DFT results

| Compound | Symmetry | Functional | Energy separation between the two highest valence bands [eV] |
|---|---|---|---|
| Ca₃SSe₂ | #164 | r2SCAN+rVV10 | 0.00 |
| AlKO₈Se₂ | #147 | DFT (r2SCAN) | 0.00 |
| BiCaF₆K | #174 | DFT (r2SCAN) | 0.98 |
| O₆Ra₅Sr | #12 | DFT (r2SCAN) | 0.12 |
| CoAu₃(NH₃)₆(CN)₆·2H₂O | #2 | r2SCAN+rVV10 | 0.78 |
| Cu₂HfS₄Zn | #121 | DFT (r2SCAN) | 0.00 |
| Ac2N2Te | C2/c | DFT (r2SCAN) | 0.11 |
| Au₂O₁₆S₄Sr | #15 | DFT (r2SCAN) | 0.00 |